Computed values

Q: What does r2SCAN+U give for Fe(SO$_{4}$)F (iron(III) sulfate fluoride) (C2/c)?
A: The formation energy per atom is -1.81 eV/atom.

Task: estimate the r2SCAN result for Ba$_{2}$MnSi$_{2}$O$_{7}$ (P$\bar{4}$2$_{1}$m).
Answer: formation energy per atom -3.04 eV/atom